First-principles data

Compound & System & Functional & Remark & Surface stress along the 6.76 Å cell edge (tensile positive) [N/m] & Surface stress component perpendicular to the 6.76 Å axis (positive in tension) [N/m] & Absolute off-diagonal component of the surface stress tensor, with one axis along the 6.76 Å cell edge [N/m] \\
\hline
a free-standing (-111) film of 5 cation layers cut from monoclinic (P21/c) ZrO2 & with 3 NH3 taken up on each face per 44 Å² cell & r²SCAN+rVV10 & not checked against measurements & 0.73 & 0.52 & 0.15 \\